Simulation summary

compound, space group, system, functional, remark, result
Ru, P63/mmc, "B-O pair (interstitial B and interstitial O), 96-site supercell, 3.16 Å apart, sharing 1 host neighbour, B beside 6 Ru, O beside 4 Ru", PBEsol on rescaled r2SCAN geometries, not checked against measurements; may not be converged with the cell's size, binding energy E_b (positive values indicate an attractive interaction) -0.196 eV
InGaZnO4 (indium gallium zinc oxide), P2/m, "nearest-neighbor N(O)–Li(Zn) pair, with its cations ordered, on the O site with 2 Ga + 2 Zn neighbours at a mean 2.03 Å, net spin 2 μB at charge +2 and 1 μB at charge +1, in a metastable form at charge +2", HISS, one charge is never the lowest (negative U); such values missed their lab check, emission linewidth at 0 K for electron capture by the +2 charge state 0.50 eV
amorphous InGaZnO_x (In/Ga/Zn molar ratio 1/4/1), -, "O atom (neighbours Ga at 1.82 Å (which has 4 O), Ga at 1.87 Å (5 O), Ga at 2.03 Å (5 O); 2.81 Å from the defect) at an O vacancy (charge 0; the missing O was bonded to 1 In and 2 Ga; nearest metals Ga at 1.8 Å, In at 1.8 Å, Ga at 2.6 Å, Ga at 3.3 Å and Ga at 3.3 Å)", LAK ΔSCF on r2SCAN geometries, not checked against measurements; a learned potential made the glass, O 1s core-level binding energy shift relative to the O average in the defect-free film -0.26 eV
the reaction Si2Cl6* → 2 SiCl3* on Si-terminated CoSi2(111) precovered with 5.4 Co per nm², -, 1.12 nm² cell, RPBE//rev-vdW-DF2, "the path may rise further; only an estimate, as no saddle converged", "E_a,app (from the gas-phase reactant) 0.44 eV"
[Fe(C10H12N2O8)]²⁻ dianion in the aqueous phase, -, "distorted octahedral, quintet, ligand bound by 2 amine N and 4 carboxyl O; ligand, in any protonation state: ethylenediaminetetraacetate", B3LYP-D4/C-PCM with no outer waters, -, shortest iron–carboxyl oxygen bond length 2.099 Å; Fe–O(ligand carboxyl) bond length (max.) 2.148 Å; length of the bond between Fe and the amine N of the ligand 2.265 Å
bare Co(0001), -, "Cl atom (in Cl4W; bonded to W) of the adsorbed product of the step WCl5 → WCl4* + Cl*, coverage 1.19 per nm²", r2SCAN+rVV10, the program warned about the relaxation's electronic state; the product may have lower forms, bonded Cl–W distance 2.29 Å; height z (z = 0 at the top heavy atom of the adsorbate-free surface) 3.3 Å
monoclinic ZrO2, P21/c, "Ca on Zr's site next to N on O's site, in its lowest form at each charge", r²SCAN, the supercell may bias an open shell's anisotropy; not checked against measurements, "strain derivative of the defect formation energy, dE_f/dε, for biaxial tension in the (001) plane, q = +2, E_F at the VBM -102 meV/%; first derivative of the defect formation energy with respect to tensile strain, [100] uniaxial stress, q = +2, Fermi level pinned at the top of the valence band -117 meV/%"
ordered AlSb0.5As0.5, P-4m2, "Ba(Al) center, an ordered alloy", r2SCAN+rVV10 with HSE06 band edges, "spin-orbit coupling matters here, and is left out; this method missed its lab check", (+/0) thermodynamic transition level above the valence band edge 0.20 eV; (+/0) thermodynamic transition level below the conduction band edge 1.13 eV; (0/-) thermodynamic transition level above the valence band edge 0.67 eV; (0/-) thermodynamic transition level below the conduction band edge 0.66 eV
a Ge vacancy near the interface of pseudomorphic Si0.5Ge0.5 on Si(001), -, 3.5 Å into the Si0.5Ge0.5 from interface 1, r²SCAN, one site in one model; the same calculation in HSE06 missed its lab check, "ε(-1/-2) − E_VBM, Si0.5Ge0.5 0.20 eV"
the aqueous cleavage of the Ge-O bond of Ge(OGeH3)2(OH)-OGeH3 (a cluster model of GeO2) by H3PO4, -, "3 further explicit waters, etchant at 1 mol/L, associative path", r2SCAN-D4/SMD//B3LYP-D4, this method missed its lab check, "ΔG_RC relative to isolated reactants (T = 25 °C) -5.2 kJ/mol; relative Gibbs energy of TS1 (Ge-O formation, 25 °C, separated reactants taken as zero) 17.8 kJ/mol; Gibbs free energy at 25 °C of adduct intermediate Int1 referenced to the infinitely separated reactants 8.9 kJ/mol; ΔG(TS2, 2 H transfers) vs. separated reactants at 25 °C 22.0 kJ/mol; G(INT2, adduct) − G(separated reactants) at 25 °C 11.0 kJ/mol; Gibbs free energy change from the isolated reactants to transition state 3 (germanium–oxygen bond scission) at 25 °C 27.5 kJ/mol"
reaction Si3H8* → SiH3SiH2* + SiH3* on Ni-terminated δ-Ni2Si(100) (axes b < a < c) precovered with 2.9 PF3 per nm², -, 1.05 nm² cell, harmonic transition-state theory on optB88-vdW//rev-vdW-DF2, "the same calculation in rev-vdW-DF2 missed its lab check on clean surfaces' barriers; the layer rearranges into a higher form than its reference, and a lower one may exist; an adsorbate has partly split; it may split as it lands; the barrier may be too low, as DFT didn't follow the whole path", log10 of the forward rate constant in s⁻¹ at 200 °C 9.5; log10 of the forward rate constant in s⁻¹ at 300 °C 10.0; log10 of the forward rate constant in s⁻¹ at 400 °C 10.4
magnesium aluminium oxide spinel, Fd-3m, Au(Mg) center, G0W0@r2SCAN + r2SCAN relaxation energies, "spin-orbit coupling matters here, and is left out; less sure for a partly filled d or f shell; the host's gap may be too narrow; not converged with the cell's size; not checked against measurements", (+/0) thermodynamic transition level above the valence band edge 2.46 eV; (0/-) thermodynamic transition level above the valence band edge 4.08 eV
"aqueous cleavage of the Zn-O bond of Zn(OH)(H2O)2-OSn(OH)3 (a cluster model of an oxide of In, Ga, Zn or Sn, such as IGZO or ITO) by HF with H3O⁺", -, "3 further explicit waters, etchant at 1 mol/L, its parts already together, a path on which the metal first binds the new group", ωB97M-V/SMD//B3LYP-D4, "this method missed its lab check; includes the metal's uptake of water; the metal may hold too few waters; forms with a further bridge, which can be much lower, were left out", "electronic energy of the entrance-channel complex relative to the separated-reactant asymptote -240.6 kJ/mol; electronic energy of TS1 (Zn–F bond formation) relative to the isolated reactants -226.9 kJ/mol; first-intermediate electronic energy (after the metal binds a new group other than water, before bond cleavage) referenced to the reactants at infinite separation -245.1 kJ/mol"
Si-Si bond cleavage in Si(SiH3)F2-SiH3 (a cluster model of silicon) by HF2⁻ in aqueous solution, -, "2 further explicit waters, etchant at 1 mol/L, associative path", r2SCAN-D4/SMD//B3LYP-D4, this method missed its lab check, "effective activation Gibbs energy at 25 °C (maximum rise above the lowest preceding minimum, reactants included) 57.6 kJ/mol; lg(k/s⁻¹) per bond from Eyring theory at 25 °C and c(etchant) = 1 mol/L 2.7"
gas-phase reaction HfCl2I2 + HI → HfClI3 + HCl, -, -, PBE0-D3(BJ)//ωB97X-D3(BJ), the same calculation in ωB97M-V missed its lab check on activation energies, H(TS) − H(separated reactants) at 298 K on the singlet (S = 0) surface 23.6 kJ/mol
Ti2CN, I41/amd, "V(Ti)-mediated Cd(Ti) diffusion, an ordered alloy", RPBE on r2SCAN geometries, not checked against measurements, binding energy of the solute–vacancy pair (positive values mean binding) 0.04 eV
clean Mo(110), -, "band of the Si-H stretch of SiH bonded to four Mo (one mode per cell) at the reacting site after the step SiH2Cl* → SiH2* + Cl* (earlier: SiH2Cl2 dissociates at its bond to Cl), 1.1 nm² cell", r2SCAN+rVV10, not checked against measurements; the product may have lower forms, IR intensity per cell with the field normal to the surface 31 km/mol
the reaction HCOOH* → HCO* + OH* on Rh(211) precovered with 1.7 hfac per nm², -, "1.78 nm² cell, hfac: hexafluoroacetylacetonate", harmonic transition-state theory on rev-vdW-DF2, this method missed its lab check on clean surfaces' barriers; the layer has a lower arrangement that the search missed; the search may have missed a lower arrangement of the layer; any barrier to entering the layer is left out, "log₁₀ of the reaction probability per gas-surface collision at 300 °C, without blocking by the layer -1.2"
amorphous HfO2 bearing 6.7 OH groups per square nanometer, -, "Cl atom (bonded to Ta; accepting an H bond from O; one of 3 alike) of intact adsorbed TaCl5, coverage 0.84 per nm²", PBEsol ΔSCF on r2SCAN+rVV10 geometries, "not checked against measurements; one small patch, and a learned potential made the glass; a bond of the surface opens", "Cl 2p3/2 chemical shift referenced to gas-phase TaCl5, mean of 5 Cl bonded to Ta -2.97 eV"
W substituting for Mo at the coincidence interface of tetragonal MoSi2(110) with Ti-terminated TiN(111), -, "one solute atom per 0.71 nm², matched at 4:9 surface cells, rotated by 0.1°, TiN strained by 0.9% and 0.6%", RPBE, "not checked against measurements; an idealized interface, with no sites tried inside the TiN", impurity segregation energy at the most favourable site with respect to a substitutional lattice site in bulk MoSi2 (negative = exothermic) -0.05 eV
amorphous Ga-Zn mixed oxide with a molar Ga-to-Zn ratio of 1:5, -, "H atom (neighbours Zn at 1.65 Å (which has 2 O), Zn at 1.73 Å (3 O); nearest O at 2.56 and 2.79 Å) at an O vacancy holding one H (charge 0; as H on metal; the missing O was bonded to 1 Ga and 2 Zn; nearest metals Zn at 1.6 Å, Ga at 1.9 Å, Zn at 1.9 Å, Zn at 3.1 Å and Zn at 3.5 Å)", r²SCAN, not checked against measurements; a learned potential made the glass; it may ionize in a larger cell; this form is never the stable one in HSE06, ¹H Fermi contact hyperfine coupling 134 MHz; ¹H hyperfine coupling tensor principal component (smallest in magnitude) 131 MHz; intermediate-magnitude principal value of the ¹H hyperfine tensor 134 MHz; ¹H HFCC (largest-magnitude principal component) 138 MHz
hydroxylated α-Al2O3 (0001) facet with bridge-bonded OH at a surface concentration of 15.3/nm², -, "surface O atom (bonded to 2 Al, and to Al of the adsorbate; 0.1 Å below the adsorbate-free surface's top heavy atom) beside the adsorbed product of the step O-H* + Al(OiPr)3 → O-Al(OiPr)2* + iPrOH, coverage 0.73 per nm²", r2SCAN on r2SCAN+rVV10 geometries, the product may have lower forms, Bader charge on O in the ground state -1.65 e; atoms-in-molecules (AIM) charge on O with the core vacancy present and its charge counted -0.92 e
wurtzite AlN, P63mc, "Re on Al's site, net spin 0 μB at charge +4 and 1 μB at charge +3", HSE, an unsure charge correction; such energies were too low in their lab check, "vertical optical emission energy, conduction band to defect, charge +4 before capture 4.73 eV; vertical optical ionization energy, hole to the valence band, initial charge state +4 0.87 eV"
the transition state of the gas-phase ligand exchange MoHCp(CO)3 + SiH3N(CH3)2 → Mo(N(CH3)2)Cp(CO)3 + SiH4, -, singlet path, ωB97X-D3(BJ), -, length of the developing silicon–hydrogen bond 1.63 Å; Mayer bond index for the forming Si-H bond 0.61
amorphous In-Ga mixed oxide with a molar In-to-Ga ratio of 3:1, -, "O atom (bonded to 3 In and 1 Ga; 3.46 Å from the defect) at an O vacancy holding two H (charge +2; as one H on metal and a hydroxyl; the missing O was bonded to 3 In and 1 Ga; nearest metals Ga at 2.0 Å, In at 2.1 Å, In at 2.2 Å, In at 2.4 Å and In at 3.6 Å)", r²SCAN, "not checked against measurements; a learned potential made the glass; without the cell's charged background, about 0.2 eV higher per unit of positive charge; with the core hole its sign may differ", "O 1s binding energy shift in the initial-state approximation, relative to the O mean in the pristine film 0.47 eV; initial-state O 1s core-level binding energy shift relative to the same atom in the defect-free structure 0.10 eV"
amorphous Ga-Zn mixed oxide with a molar Ga-to-Zn ratio of 5:1, -, "Ga atom (bonded to 4 O; 3.88 Å from the defect) at an O vacancy holding one H (charge +1; as H on metal; the missing O was bonded to 2 Ga and 1 Zn; nearest metals Ga at 1.7 Å, Zn at 2.0 Å, Ga at 2.5 Å, Ga at 2.8 Å and Ga at 3.2 Å)", r²SCAN, such values missed their lab check; a learned potential made the glass, nuclear quadrupole coupling constant C_Q of ⁷¹Ga -21.6 MHz; η_Q 0.42
wurtzite zinc monoxide, -, "Au(Zn) center, net spin 1 μB at charge 0 and 0 μB at charge -1", HISS + one-dimensional multiphonon theory with HSE06 coupling, "from an extrapolated curve; other routes probably dominate; depends on where the coupling is taken; such values missed their lab check badly, and real capture can be far faster", σ_p(T = 300 K) for direct multiphonon capture of a hole at a defect of charge -1 6.4e-18 cm²
clean Si(100)-p(2×2) with buckled dimers, -, "band of the antisymmetric N-C stretch of CH3 bonded to N (mixed with the bend of CH bonded to two C and Hf; rock of CH3 bonded to N; the 3rd highest in wavenumber of 3 such; one mode per cell) at the reacting site after the step HfCp(NMe2)3 → Hf(C5H5)(NMe2)2* + NMe2*, 1.2 nm² cell", GGA-PBEsol, the product may have lower forms, harmonic vibrational frequency 1010 cm⁻¹
amorphous In-Zn oxide (In:Zn = 5:1), -, "O atom (bonded to 4 In; 3.48 Å from the defect) at interstitial H (charge -1; as H on metal; nearest metals In at 1.8 Å, In at 2.3 Å, In at 2.4 Å, In at 3.6 Å and In at 3.7 Å)", r²SCAN, "not checked against measurements; a learned potential made the glass; usually not the lowest form at this charge; includes a lasting rearrangement of the glass; without the cell's charged background, about 0.2 eV higher per unit of positive charge; with the core hole its sign may differ", "O 1s binding energy shift in the initial-state approximation, relative to the O mean in the pristine film 0.11 eV; initial-state O 1s core-level binding energy shift relative to the same atom in the defect-free structure 0.20 eV"
wurtzite gallium mononitride, P63mc, "nearest-neighbor V(Ga)–S(N) pair, net spin 3 μB at charge +1 and 2 μB at charge 0, in a metastable form at charge 0", HISS, the spin is unsure, ΔQ in the one-dimensional configuration coordinate diagram (+1/0) 1.77 amu^½ Å; maximum displacement of any atom between the q = +1 and q = 0 geometries 0.11 Å
an extra Ir atom in amorphous AlN, -, "charge 0, mean over cells", PBEsol on r2SCAN geometries, not checked against measurements; a learned potential made the glass; a lower path may be missing, overall barrier to travel 10 Å from the most stable position 3.59 eV
amorphous In-Ga oxide (In:Ga = 1:1), -, "O atom (neighbours In at 2.03 Å (which has 5 O), In at 2.09 Å (6 O), In at 2.12 Å (5 O)), defect-free, quenched sample 5, 1 eV broadening, energy scale calibrated to ZnO's measured peak", LAK with a full core hole on r2SCAN geometries, not checked against measurements; a learned potential made the glass, O K-edge absorption cross section at the 1st of 5 peaks 0.87 Mb; O K-edge absorption cross section at the 2nd of 5 peaks 0.71 Mb; oxygen K-edge X-ray absorption cross section at peak 3 of 5 0.74 Mb; peak absorption cross section σ_peak at the oxygen K edge (4th peak out of 5) 0.57 Mb; peak absorption cross section σ_peak at the oxygen K edge (5th peak out of 5) 0.40 Mb